Simulation summary

Calculations on the reaction MoH2Cp2* → MoH2(cyclo[CCHCHCHCH])(Cp)* + H* on Mo(110) precovered with 4.6 NH per nm² (1.75 nm² cell) with rev-vdW-DF2 (remark: this method missed its lab check on clean surfaces' barriers; an adsorbate's ring lies on the surface, and has nearly left its metal; the barrier may be too high, as the path starts above the reactants' lowest state) yield an energy barrier for the surface reaction from the adsorbed initial state of 1.24 eV.

With DFT-PBEsol, we obtain for random substitution of copper by hafnium in cubic Cu (Fm3̄m, #225) (12.0 per 100 lattice sites) a closest Hf···Hf contact of 2.68 Å, a shortest Hf–Cu distance of 2.53 Å and a closest Cu···Cu contact of 2.32 Å.

Calculations on *SiF₃N(CH₃)₂ decomposition to *N(CH₃)₂ + *SiF₃ over the Ni/Si-terminated (010) facet of NiSi (lattice constants b < a < c) with harmonic transition-state theory on r²SCAN+rVV10//rev-vdW-DF2 (remark: the same calculation in rev-vdW-DF2 missed its lab check on barriers) yield a log10 of the forward rate coefficient in s⁻¹ at 200 °C of 9.9, a log10 of the forward rate coefficient in s⁻¹ at 300 °C of 10.3, a log10 of the forward rate coefficient in s⁻¹ at 400 °C of 10.5, a log10 of the reverse rate coefficient in s⁻¹ per surface site at 300 °C, for unit coverages of the reacting species of 3.2 and a common logarithm of the reaction probability per molecule striking the surface from the gas at 300 °C of -1.0.

With DFT-r2SCAN, we obtain for an O atom (bonded to 4 Zn; 3.46 Å from the defect) at an O vacancy holding one H (charge -1; as H on metal; the missing O was bonded to 2 In and 1 Zn; nearest metals In at 1.8 Å, In at 1.9 Å, Zn at 2.2 Å, Ga at 3.3 Å and Zn at 3.5 Å) in amorphous InGaZnO₄ cooled from the melt at 3 K/ps (remark: such values missed their lab check; a learned potential made the glass; it may ionize in a larger cell; metals trap two of the electrons, and in HSE06 such forms are almost never as stable as charge +1) a ¹⁷O quadrupolar coupling constant C_Q of -1.42 MHz and a quadrupole asymmetry parameter η of 0.18.

Calculations on Cd on the Bi site in monoclinic BiSbTe₃ (P2/m, #10) (an ordered alloy) with HSE06 + a hydrogenic model with r²SCAN's band mass (remark: an unsure finite-size correction; spin-orbit coupling matters here, and is left out; this method missed its lab check) yield a (0/1-) charge transition level above the VBM of 0.00 eV and a (0/1-) charge transition level below the CBM of 0.63 eV.

With DFT-HSE06, we obtain for the Al–H complex (Al_Si–Hᵢ) in zircon (ZrSiO₄) (in its lowest form at each charge) (remark: not checked against measurements) a ΔV_rel (q = +1, E_F = E_V) of 6.2 Å^3 and a defect relaxation volume in charge state +1 at E_F = E_CBM of 10.6 Å^3.

Calculations on the reaction Ru(tmm)(CO)3* → Ru(CH2C(CH)CH2)(CO)3* + H* on Al-terminated RuAl(100) precovered with 5.0 C2H5 per nm² (1.61 nm² cell, tmm: trimethylenemethane) with harmonic transition-state theory on optB88-vdW//rev-vdW-DF2 (remark: the same calculation in rev-vdW-DF2 missed its lab check on clean surfaces' barriers; may be too fast, as any rise to the separated fragments isn't counted) yield a log10 of the forward rate coefficient in s⁻¹ at 200 °C of -12.6, a log10 of the forward rate coefficient in s⁻¹ at 300 °C of -8.4, a log10 of the forward rate coefficient in s⁻¹ at 400 °C of -5.4 and a log₁₀ of the reaction probability per gas-surface collision at 300 °C, without blocking by the layer of -21.2.

Calculations on the Si–vacancy complex (Si_Al–V_N) in wurtzite AlN (P6₃mc, #186) (charge -1, Cs symmetry) with DFT-r2SCAN yield an interatomic distance d_Si–N from the defect Si, averaged over 3 adjacent N atoms of 1.851 Å and a total spin magnetic moment of 1 μB.

With DFT-r2SCAN, we obtain for Sn migration by the vacancy mechanism in zinc-blende ZnS (F-43m) (path: the lowest for long-range travel, on Zn's site, paired with a vacancy of Zn, charge 0) (remark: a rival form or path lies close; not checked against measurements) an activation volume for migration (positive when the barrier increases with pressure) of 4.3 Å^3, a dE_m/dε for in-plane biaxial strain, (001) plane (ε > 0 in tension, min. over orientations) of -45 meV/%, a dE_m/dε for in-plane biaxial strain, (001) plane (ε > 0 in tension, max. over orientations) of 38 meV/%, a min. dE_m/dε over orientations (uniaxial stress ∥ [110], tensile ε > 0) of -25 meV/% and a maximum strain derivative of the migration barrier over orientations, uniaxial stress along [110] (tensile strain positive) of 41 meV/%.

Calculations on Mo_Al near the a-Al₂O₃/monolayer MoS₂ interface (2.3 Å into the amorphous Al2O3 from interface 1, at a site bonded to 4 O) with r²SCAN+rVV10 (remark: one site in one model; the glass itself may hold the carrier; includes a wider rearrangement of the stack; not converged with the cell's size; the same calculation in HSE06 missed its lab check) yield an E(+3/+2) − E_v, 1L-MoS₂ of 0.39 eV and an E(+2/+1) − E_v, 1L-MoS₂ of 0.96 eV.

Calculations on the bimolecular gas-phase exchange GeH₂Cl₂ + SiH₄ → GeH₃Cl + SiH₃Cl with transition-state theory with Eckart tunneling on ωB97M-V//ωB97X-D3(BJ) (remark: not checked against measurements) yield a log10(k_∞/k_coll) at 100 °C of -26.3, a log10(k_∞/k_coll) at 200 °C of -21.5, a log10(k_∞/k_coll) at 300 °C of -18.3 and a log10(k_∞/k_coll) at 400 °C of -16.1.

With HSE06 on r²SCAN geometries, we obtain for Zn₂SnO₄ (P₄₁₂₂) with 3.12% H substitution for O (1.5×10²¹ cm⁻³) (periodic array of neutral dopants, site beside 3 Zn and 1 Sn, at the undoped r2SCAN lattice, site symmetry 1, no spin-orbit coupling) (remark: this method missed its lab check) a calculated shift in band-gap energy when the undoped host is given as many electrons, balanced by a uniform positive background charge of -0.165 eV, an optical band gap widening (undoped host, same electron concentration, jellium background) of 1.274 eV, an electron optical mass in the jellium-doped pure host at equal carrier density of 0.440 m_0 and an unscreened ω_p of the jellium-compensated pristine host at equal electron concentration of 2.20 eV.